Formula & Space group & Functional & Result \\
\hline
RbBa$_{4}$Nb$_{13}$O$_{22}$ & I4mm & r²SCAN & cell volume per atom 13.7 Å3/atom \\
ZnPtO$_{2}$ & P4$_{2}$/mmc & r²SCAN & magnetic moment 0.00 μB per atom \\